Computed values

- BaPtAs₂ [Cm]: r2SCAN+rVV10 colour CIELAB (L*) 72, colour CIELAB (a*) 0.00, colour CIELAB (b*) 1, colour CIELAB (C*) 1
- LaPdCuAs₂ [I-4m2]: r²SCAN reflectance (450 nm) 43 %, reflectance (550 nm) 50 %, reflectance (633 nm) 51 %, reflectance (650 nm) 51 %
- C7H3NO4Zn [Pna21]: r2SCAN+rVV10 energy above hull 210 meV/atom, cohesive energy 5.48 eV/atom, density 2.22 g/cm³
- Cu₃(PO₄)₂ [P2₁/c]: r2SCAN+U formation energy -1.77 eV per atom; vs observed: Cu3(PO4)2 (P-1): formation enthalpy = -2231.4 kJ/mol (298 K)
- Zr₄RhZn₃ [P4/mmm]: r²SCAN elastic constant (C11) 163 GPa, elastic constant (C12) 115 GPa, elastic constant (C13) 106 GPa, elastic constant (C33) 157 GPa, elastic constant (C44) 43.6 GPa, elastic constant (C66) 66.5 GPa
- Ba₄NBr₃ [Pmn2₁]: r2SCAN+rVV10 volume 39.1 Å³ per atom
- Sr₃AlGe₃ [C2/m]: r²SCAN states at the Fermi level per eV per atom of its element (Sr 4d) 0.26, states at the Fermi level per eV per atom of its element (Al 3p) 0.13, states at the Fermi level per eV per atom of its element (Ge 4s) 0.022, states at the Fermi level per eV per atom of its element (Ge 4p) 0.13
- Sr₂CuAg₃Sn₄ [P-4m2]: r²SCAN reflectance (450 nm) 44 %, reflectance (550 nm) 37 %, reflectance (633 nm) 54 %, reflectance (650 nm) 58 %